DFT results

At the PET-OMat-S (machine-learned potential) level, a Fe2Ni9Pt(0001) slab [P-3m1] (6.2 Å film) shows a surface energy per unit area of 2.21 J/m². According to MACE-MPA-0 (machine-learned potential), BaEuTi2O6 [I-42m] has a mean atomic volume of 12.7 Å³ per atom. According to PET-OMat-S+D3(BJ) (machine-learned potential), a neutral H interstitial in LuSH [P4/nmm] (24-atom cell, from the pure elements) (remark: doubtful: the cell, or its vacuum, may be too small for this result) has an E_form of 1.62 eV. At the revPBE level, an IrMo(10-10) slab [R-3m] (4.7 Å film) shows a work function of 4.27 eV. According to GGA-PBE, BaO6SrZr2 [I-42m] (remark: without LO-TO splitting) has a top zone-centre optical mode of 764 cm⁻¹. At the revPBE level, 4H-silver [P63/mmc] shows an electronic density of states near the Fermi level (within about 0.4 eV) of 0.276 states/eV per atom. According to HSE, a cubic silver(I) oxide(111) slab [Pn-3m] (10.9 Å film) has a calculated VBM–CBM gap of 1.50 eV. When bulk Ag2O (Pn-3m) is measured, the band gap is 1.35 eV (approximate). According to vdW-DF, NbO4Ti [Cmmm] (remark: doubtful: it includes the strain energy of another functional's geometry) has a formation enthalpy of -2.96 eV/atom. At the PBE+D3(BJ) level, a freestanding sheet of GeS9Si2Zn3 (remark: doubtful) shows a work function of 6.57 eV. At the RPBE level, a CSi2(100) slab [Imm2] (6.4 Å film) shows a surface energy per unit area of 1.51 J/m². According to GGA-PBEsol, Co2AlO4 [Imma] has a calculated widest band gap in the vicinity of the Fermi level of 0.306 eV and a calculated gap between the highest occupied and lowest unoccupied levels of 0.306 eV. According to rSCAN, tetrataenite (FeNi) (remark: doubtful: it includes the strain energy of another functional's geometry) has a ΔE_mix vs. Fm-3m Fe and Fm-3m Ni of -297.9 meV per atom. At the GGA-PBE level, HfMgN2 [I-42d] shows a calculated widest band gap in the vicinity of the Fermi level of 2.505 eV and a calculated gap between the highest occupied and lowest unoccupied levels of 2.505 eV. At the GGA-PBE level, the (111) surface of Mn3Ge [Pm-3m] (4.1 Å film) shows a work function of 4.70 eV. According to r²SCAN, a freestanding sheet of WS2 (tungsten disulfide) has a work function of 5.90 eV. According to r²SCAN, Li2VO2F (lithium vanadium oxyfluoride) [C2/m] has a minimum nearest-neighbour distance of 1.954 Å.